Computed values

β-trisilicon tetranitride (P6₃/m), gold substitutional on silicon, net spin 1 μB at charge 0 and 0 μB at charge -1; HSE06 (remark: the spin is unsure); total mass-weighted distortion ΔQ (0/-1): 2.00 amu^½ Å; maximum displacement of any atom between the q = 0 and q = -1 geometries: 0.16 Å
ferroelectric orthorhombic hafnium(IV) oxide, yttrium substitutional on hafnium, net spin 1 μB at charge 0 and 0 μB at charge -1; r2SCAN (remark: the same atoms are lower as another defect); total mass-weighted distortion ΔQ (0/-1): 2.65 amu^½ Å; maximum displacement of any atom between the q = 0 and q = -1 geometries: 0.13 Å
4H-carborundum, magnesium substitutional on silicon, on the quasi-cubic site of Si, net spin 2 μB at charge 0 and 1 μB at charge -1; HISS; total mass-weighted distortion ΔQ (0/-1): 0.82 amu^½ Å; maximum displacement of any atom between the q = 0 and q = -1 geometries: 0.08 Å
wurtzite gallium mononitride, defect pair of a missing nitrogen atom and a lithium substitutional on gallium, net spin 0 μB at charge +1 and 1 μB at charge 0; r2SCAN (remark: one charge is never the lowest (negative U)); total mass-weighted distortion ΔQ (+1/0): 4.03 amu^½ Å; maximum displacement of any atom between the q = +1 and q = 0 geometries: 0.27 Å
monoclinic indium gallium zinc oxide (P2/m), nitrogen interstitial, with its cations ordered, net spin 1 μB at charge +2 and 2 μB at charge +1, in a metastable form at charge +2; HSE06 (remark: one charge is never the lowest (negative U)); total mass-weighted distortion ΔQ (+2/+1): 5.27 amu^½ Å; maximum displacement of any atom between the q = +2 and q = +1 geometries: 0.41 Å
alpha-quartz silicon(IV) oxide, defect pair of a missing oxygen atom and a sulfur substitutional on oxygen, net spin 1 μB at charge -1 and 0 μB at charge -2, in a metastable form at charge -1; r2SCAN (remark: the same atoms are lower as another defect; it has rearranged away from the named sites); total mass-weighted distortion ΔQ (-1/-2): 9.95 amu^½ Å; maximum displacement of any atom between the q = -1 and q = -2 geometries: 0.93 Å
B4 zinc monoxide, defect pair of the hydrogen interstitial and a missing oxygen atom, net spin 0 μB at charge +3 and 1 μB at charge +2, in a metastable form at charge +3; HSE06 (remark: one charge is never the lowest (negative U); the pair isn't bound at some charges); total mass-weighted distortion ΔQ (+3/+2): 7.03 amu^½ Å; maximum displacement of any atom between the q = +3 and q = +2 geometries: 0.64 Å
near-interfacial H_i defect in an a-Al₂O₃/a-In₃GaZn₂O₈ stack, 2.8 Å into the amorphous In3GaZn2O8 from interface 1, bonded to 1 O at charge +1, bonded to 1 In + 1 Zn at charge -1; HSE06 (remark: one site in one model; one charge is only metastable; the glass itself may hold the carrier; its depth differs with its charge; this method missed its lab check; includes rebonding); mass-weighted distortion ΔQ (+1/-1): 11.4 amu^½ Å
β-gallium sesquioxide (C2/m), carbon substitutional on oxygen, on the O site with 3 Ga neighbours at a mean 1.87 Å, net spin 0 μB at charge 0 and 1 μB at charge -1; DD-r²SCAN; total mass-weighted distortion ΔQ (0/-1): 4.00 amu^½ Å; maximum displacement of any atom between the q = 0 and q = -1 geometries: 0.62 Å
hydrogen interstitial near the interface between monoclinic ZrO₂(001) and amorphous SiO₂, 0.9 Å into the amorphous SiO2 from interface 1, bonded to 1 O at charge +1, bonded to 1 Si at charge -1; HSE06 (remark: one site in one model; a metastable level; includes a wider rearrangement of the stack; the H stays a proton, with its electrons on the stack's own atoms; this method missed its lab check; includes rebonding); mass-weighted distortion ΔQ (0/-1): 13.8 amu^½ Å
diamond-cubic Ge (Fd-3m), Cu on Ge's site, net spin 1 μB at charge 0 and 2 μB at charge -1; r2SCAN (remark: the spin is unsure; depends on the cell's size); total mass-weighted distortion ΔQ (0/-1): 1.21 amu^½ Å; maximum displacement of any atom between the q = 0 and q = -1 geometries: 0.04 Å
c-elemental silicon, calcium interstitial, net spin 1 μB at charge +1 and 2 μB at charge 0; DD-r²SCAN (remark: the spin is unsure; depends on the cell's size); total mass-weighted distortion ΔQ (+1/0): 0.47 amu^½ Å; maximum displacement of any atom between the q = +1 and q = 0 geometries: 0.04 Å
O vacancy near the interface of Hf₀.₅Zr₀.₅O₂ on SiO₂ on Si(001), 3.7 Å into the amorphous Hf0.5Zr0.5O2 from interface 3, the second interface of SiO2 with Hf0.5Zr0.5O2, at a site bonded to 2 Hf + 1 Zr; HSE06 (remark: one site in one model; a metastable level; not converged with the cell's size; a lower structure may be missing; this method missed its lab check; includes rebonding); mass-weighted distortion ΔQ (+2/+1): 19.4 amu^½ Å
zinc-blende Si₀.₅Ge₀.₅, boron interstitial, an ordered alloy, net spin 0 μB at charge +1 and 1 μB at charge 0, in a metastable form at charge +1; HSE06 (remark: one charge is never the lowest (negative U)); total mass-weighted distortion ΔQ (+1/0): 3.41 amu^½ Å; maximum displacement of any atom between the q = +1 and q = 0 geometries: 0.37 Å
monoclinic ordered Hf₀.₅Zr₀.₅O₂ (Pc), magnesium substitutional on hafnium, net spin 1 μB at charge -1 and 0 μB at charge -2; HISS (remark: one charge is never the lowest (negative U)); total mass-weighted distortion ΔQ (-1/-2): 2.93 amu^½ Å; maximum displacement of any atom between the q = -1 and q = -2 geometries: 0.18 Å
corundum (aluminum(III) oxide), phosphorus substitutional on oxygen, net spin 0 μB at charge +1 and 1 μB at charge 0; DD-r²SCAN; total mass-weighted distortion ΔQ (+1/0): 3.86 amu^½ Å; maximum displacement of any atom between the q = +1 and q = 0 geometries: 0.61 Å